A H–In defect pair (H_i–In_Hf) in m-HfO2 (charge +1, spin 1/2, about C1 symmetry, nucleus: O with 2 Hf at 2.06 to 2.09 Å and 1 In at 2.07 Å, 2.72 Å from the atom with the most spin) was studied in HSE, where its local p-channel spin population (PAW-sphere projection) equals 0.028 electrons. Within HSE, Sc on Ga's site next to a vacancy of Ga in wurtzite GaN (P63mc) (charge -1, spin 1, about Cs symmetry, nucleus: N with 3 Ga at 1.92 to 1.93 Å, with the most spin, mean of 2 alike) is found to have a local p-channel spin population (PAW-sphere projection) of 0.540 electrons. Within HSE, Os on Zr's site in monoclinic ZrO2 (P21/c) (charge -3, spin 1/2, about C1 symmetry, nucleus: O with 1 Os at 1.97 Å and 2 Zr at 2.00 to 2.12 Å, 1.97 Å from the atom with the most spin) (remark: this charge is never the stable one) is found to have a local p-channel spin population (PAW-sphere projection) of 0.039 electrons. Within HSE, an Ag-for-Mg substitution in B1 MgO (charge +1, spin 1, about Oh symmetry, nucleus: O with 5 Mg at 2.11 to 2.13 Å and 1 Ag at 2.15 Å, 2.15 Å from the atom with the most spin, mean of 6 alike) is found to have a local p-channel spin population (PAW-sphere projection) of 0.167 electrons. A Sn–Al defect pair (Sn_Si–Al_Si) in alpha-quartz SiO2 (charge +1, spin 1, about C1 symmetry, nucleus: O with 2 Si at 1.59 to 1.64 Å, 4.72 Å from the atom with the most spin) was studied in HSE (remark: HSE06, which gave the structure, may spread the hole too far), where its local p-channel spin population (PAW-sphere projection) equals 0.078 electrons. A N–Al defect pair (N_O–Al_Hf) in ordered Hf0.5Zr0.5O2 (Pc) (polar orthorhombic phase, Hf and Zr in alternate (001) planes, charge +1, spin 1/2, on the O site with 2 Hf and 1 Zr at a mean 2.11 Å, about C1 symmetry, nucleus: O with 1 N at 1.40 Å, 1 Hf at 2.15 Å and 1 Zr at 2.29 Å, 1.4 Å from the atom with the most spin) was studied in HSE, where its local p-channel spin population (PAW-sphere projection) equals 0.070 electrons. A N–B defect pair (N_i–B_Al) in wurtzite AlN (charge +2, spin 1/2, about Cs symmetry, nucleus: N with 1 N at 1.40 Å and 3 Al at 1.90 to 2.09 Å, 1.4 Å from the atom with the most spin) was studied in HSE, where its local p-channel spin population (PAW-sphere projection) equals 0.081 electrons. A Hf-for-Ge substitution in α-quartz GeO2 (charge +1, spin 1/2, about C1 symmetry, nucleus: O with 2 Ge at 1.75 Å, 2.91 Å from the atom with the most spin) was studied in HSE, where its local p-channel spin population (PAW-sphere projection) equals 0.017 electrons. A C–C defect pair (C_N–C_N) in cubic BN (F-43m) (charge +1, spin 1/2, about C2v symmetry, nucleus: N with 4 B at 1.54 to 1.57 Å, 2.43 Å from the atom with the most spin, mean of 2 alike) was studied in HSE, where its local p-channel spin population (PAW-sphere projection) equals 0.061 electrons. Ca on Al's site next to Zr on Al's site in α-Al2O3 (R-3c) (charge +1, spin 1/2, about C1 symmetry, nucleus: O with 4 Al at 1.87 to 2.19 Å and 1 O at 2.12 Å, with the most spin) was studied in HSE, where its local p-channel spin population (PAW-sphere projection) equals 0.420 electrons. Within HSE, a Mg–Al defect pair (Mg_Ga–Al_Ga) in beta-Ga2O3 (charge +1, spin 1, on the Ga site with 6 O at a mean 2.00 Å and the Ga site with 6 O at a mean 2.00 Å, about C1 symmetry, nucleus: O with 1 Ga at 1.93 Å, 1 Al at 2.00 Å and 1 Mg at 2.16 Å, 3.23 Å from the atom with the most spin) is found to have a local p-channel spin population (PAW-sphere projection) of 0.683 electrons. A Si–Mg defect pair (Si_N–Mg_Si) in beta-Si3N4 (charge 0, spin 1/2, on the N site with 3 Si at a mean 1.73 Å, about Cs symmetry, nucleus: N with 3 Si at 1.72 to 1.77 Å, 4.57 Å from the atom with the most spin) was studied in HSE, where its local p-channel spin population (PAW-sphere projection) equals 0.053 electrons. Within HSE, an O–Si defect pair (O_i–Si_C) in 4H-SiC (P6_3mc) (4H polytype, charge +1, spin 1/2, on the quasi-cubic site of C, about C1 symmetry, nucleus: O with 3 Si at 1.63 to 1.96 Å, part of the defect, 1.63 Å from the atom with the most spin) (remark: this charge is never the stable one) is found to have a local p-channel spin population (PAW-sphere projection) of 0.056 electrons. Within HSE, an O–Mo defect pair (O_i–Mo_In) in cubic In2O3 (charge 0, spin 1/2, on the In site with 6 O at a mean 2.19 Å, about C1 symmetry, nucleus: O with 1 Mo at 1.80 Å and 2 In at 2.21 to 2.30 Å, part of the defect, 1.8 Å from the atom with the most spin) is found to have a local p-channel spin population (PAW-sphere projection) of -0.031 electrons.